DFT results

Q: What does RPBE ΔSCF on r2SCAN+rVV10 geometries give for a surface Ti atom (bonded to 8 Si, and to O of the adsorbate; 0.2 Å above the adsorbate-free surface's top heavy atom) beside intact adsorbed OH on bare C54-TiSi2(001) (coverage 0.64 per nm²) (remark: its lab check passed, but had no case like this; the thin slab distorts; the surface is metastable, as it has a lower form; its calibration, in a metal, may not carry over)?
A: The core-level Ti 2p3/2 binding energy (from the Fermi level, calibrated to one measured line) is 454.43 eV.

Task: estimate the HSE06 ΔSCF on r2SCAN+rVV10 geometries result for a surface Ti atom (bonded to 6 O; 1.5 Å below the adsorbate-free surface's top heavy atom) beside the adsorbed product of the step O-H* + TiCl4 → O-TiCl3* + HCl on hydroxylated anatase TiO2(001), with 4.7 terminal OH per nm² (coverage 0.78 per nm²) (remark: its lab check passed, but had no case like this; the real surface's full reconstruction is left out; its calibration, in a metal, may not carry over; the product may have lower forms; less sure, as electrons probably drifted into a level that the hole pulls down; less sure for a transition metal in a compound).
Answer: core-level Ti 2p3/2 binding energy (from the vacuum level of the adsorbate-free surface, calibrated to one measured line) 463.78 eV

Q: What does r2SCAN ΔSCF on r2SCAN+rVV10 geometries give for a surface Ti atom (bonded to 5 N, and to Cl of the adsorbate; 0.1 Å below the adsorbate-free surface's top heavy atom; one of 2 alike) beside intact adsorbed SiH2Cl2 on pristine TiN (100) facet (coverage = 0.86/nm2) (remark: its lab check passed, but had no case like this; its calibration, in a metal, may not carry over; at best metastable, as a reacted form is lower)?
A: The core-level Ti 2p3/2 binding energy (from the Fermi level, calibrated to one measured line) is 454.72 eV.

Q: What does r2SCAN ΔSCF give for a Ti atom (bonded to 3 O at 1.99 to 2.10 Å and 3 N at 2.10 to 2.21 Å; 4.0 Å from the defect's centre; 0.4 Å outside the electrode's outer plane) at Al on N's site (in the electrode's outer plane) in a stack of metal-insulator-metal stack of monoclinic (010) HfO2 with (001) TiN electrodes and an additional oxygen dose of 7.5 × 10¹⁴ atoms/cm² (remark: atoms' shifts narrowly missed their lab check; one small model of the interface; includes a wider rearrangement of the stack; atoms move off their sites)?
A: The core-level Ti 2p3/2 binding energy (from the Fermi level, calibrated to one measured line) is 456.29 eV and the core-level Ti 2p binding-energy shift (relative to the mean line inside the electrode without the defect) is 1.14 eV.